r²SCAN run on orthorhombic Mg14FeSn (#38) finished: DOS at the Fermi level = 0.39 per eV per atom
r²SCAN run on tetragonal TiFeGe2 (#129) finished: DOS at the Fermi level = 0.44 per eV per atom
r²SCAN run on tetragonal TiTaMnFe (#99) finished: DOS at the Fermi level = 0.28 per eV per atom
r²SCAN run on tetragonal CaCo2Ge2 (#129) finished: DOS at the Fermi level = 0.62 per eV per atom
r²SCAN run on monoclinic Y5ZrP6 (#12) finished: DOS at the Fermi level = 0.17 per eV per atom
r²SCAN run on cubic Pd7Te (#225) finished: DOS at the Fermi level = 1.29 per eV per atom
r2SCAN+rVV10 run on monoclinic Tb16B4Br23 (#12) finished: DOS at the Fermi level = 0.12 per eV per atom
r²SCAN run on La2ZnIn8 (P4/mmm) finished: DOS at the Fermi level = 0.42 per eV per atom
r²SCAN run on rhombohedral CaBiRh2O6 (#146) finished: DOS at the Fermi level = 0.42 per eV per atom
r²SCAN run on orthorhombic Sc3CrC4 (#71) finished: DOS at the Fermi level = 0.071 per eV per atom
r²SCAN run on orthorhombic MnTiN2 (#62) finished: DOS at the Fermi level = 0.26 per eV per atom
r²SCAN run on tetragonal TaMnRu2 (#123) finished: DOS at the Fermi level = 0.43 per eV per atom